Computed values

amorphous In-Zn oxide (In:Zn = 5:1), In atom (neighbours O at 2.02, 2.07, 2.09 and 2.13 Å; nearest metal In at 3.20 Å; 3.0 Å from the defect) at interstitial H (charge +1; as a hydroxyl; nearest metals Zn at 2.4 Å, In at 2.7 Å, In at 2.8 Å, In at 3.0 Å and In at 3.5 Å); r²SCAN (remark: not checked against measurements; a learned potential made the glass; without the cell's charged background, about 0.2 eV higher per unit of positive charge; with the core hole its sign may differ); In 1s binding energy shift in the initial-state approximation, relative to the In mean in the pristine film 0.41 eV; initial-state In 1s core-level binding energy shift relative to the same atom in the defect-free structure 0.77 eV
amorphous InZnO_x (In/Zn = 2/1), In atom (with a share of the trapped electrons; neighbours O at 2.14, 2.15, 2.15 and 2.21 Å; nearest metal In at 2.73 Å; 2.3 Å from the defect) at an O vacancy holding one H (charge -1; as H on metal; the missing O was bonded to 3 In; nearest metals In at 1.7 Å, In at 2.3 Å, In at 2.5 Å, In at 3.0 Å and In at 3.0 Å); r²SCAN (remark: not checked against measurements; a learned potential made the glass; the structure isn't a minimum in HSE06; it may ionize in a larger cell; metals trap two of the electrons, and in HSE06 such forms are almost never as stable as charge +1; without the cell's charged background, about 0.2 eV higher per unit of positive charge; with the core hole its sign may differ); In 1s binding energy shift in the initial-state approximation, relative to the In mean in the pristine film 0.15 eV; initial-state In 1s core-level binding energy shift relative to the same atom in the defect-free structure 0.24 eV
amorphous InGaO_x (In/Ga = 3/1), In atom (bonded to 5 O; 3.77 Å from the defect) at an O vacancy with one H 2.3 Å away (charge -1; as H on metal; the missing O was bonded to 3 In; the metals nearest to the vacant site are In at 1.3 Å, In at 2.0 Å, In at 2.5 Å, In at 3.7 Å and In at 3.8 Å); r²SCAN (remark: not checked against measurements; a learned potential made the glass; the structure isn't a minimum in HSE06; it may ionize in a larger cell; metals trap two of the electrons, and in HSE06 such forms are almost never as stable as charge +1; without the cell's charged background, about 0.2 eV higher per unit of positive charge; with the core hole its sign may differ); In 1s binding energy shift in the initial-state approximation, relative to the In mean in the pristine film 0.06 eV; initial-state In 1s core-level binding energy shift relative to the same atom in the defect-free structure 0.02 eV